Calculated properties

r2SCAN meta-GGA gives CoF6Zn in R-3, no. 148 a bulk modulus K of 30 GPa. r2SCAN meta-GGA predicts that IrMgO4 in P21/c, no. 14 has a shear modulus of elasticity of 79 GPa and a tensile modulus of 204 GPa. HSE06 hybrid DFT gives BaMg2N4U in Fmm2, no. 42 a calculated E_g^dir of 2.44 eV. Boltzmann equation in r²SCAN predicts that Au2GaInO4 in P-3m1, no. 164 has a proportion of κ_L due to wave-like phonon tunnelling at 300 K (Boltzmann equation, r2SCAN) of 1.27 %, a κ_ph anisotropy ratio (max/min, 300 K, r2SCAN-BTE) of 1.80, a κ_lat along the lowest-conductivity axis (T = 300 K, BTE, r²SCAN) of 11.90 W m-1 K-1, an average phonon broadening relative to mode frequency at 300 K from the BTE with the r2SCAN functional of 1.98 % and an avg. lattice thermal conductivity (LTC) at 300 K with the r2SCAN meta-GGA of 15.1 W m-1 K-1. r2SCAN meta-GGA gives the (20-21) Ti2Zr surface in P6/mmm, no. 191 a vacuum work function of 3.20 eV. r2SCAN meta-GGA gives CuScSe2 in C2/m a bulk modulus K of 62 GPa. r2SCAN meta-GGA gives LaF3 in P63/mmc a net magnetization of 0.00 Bohr magnetons per atom. r²SCAN+rVV10 predicts that TlMgSbO4·6H2O in Pmn21, no. 31 has a volume of 10.1 Å^3/atom.